Simulation summary

diffusion of In in the plane of the coincidence interface of Cu(111) with Si-terminated 3C-SiC(111), 13:9 lattice match, 13.9° rotation, strains of -1.4% and -1.4% in SiC by RPBE (remark: the same calculation in r2SCAN missed its lab check; an idealized interface) → solute segregation energy from the preferred site in bulk copper (negative for binding) -0.14 eV
Mn diffusion along the Σ7 (111) twist grain boundary in fcc Cu by DFT-PBEsol (remark: the same calculation in r2SCAN missed its lab check) → solute segregation energy from the preferred site in bulk copper (negative for binding) -0.02 eV
Co diffusion along the coincidence interface of Cu(001) with TiN(001), 13:9 lattice match, 33.7° rotation, strains of 1.5% and 1.5% in TiN by DFT-PBEsol (remark: the same calculation in r2SCAN missed its lab check; an idealized interface; may depend on the cell's width) → solute segregation energy from the preferred site in bulk copper (negative for binding) -0.58 eV
Al diffusion along the coincidence interface of Cu(111) with Al-terminated wurtzite AlN(0001), 13:9 lattice match, 13.9° rotation, strains of -2.2% and -2.2% in AlN by DFT-PBEsol (remark: the same calculation in r2SCAN missed its lab check; an idealized interface) → solute segregation energy from the preferred site in bulk copper (negative for binding) 0.01 eV